First-principles data

formula, symmetry, functional, average volume per atom [Å^3/atom]
trigonal Ga6Se5S, P3m1, r²SCAN+D3(BJ), 24.0